Within DFT-HSE06, Mg2CdHgTe4 (space group P3m1) is found to have a theoretical minimum direct band gap of 1.335 eV.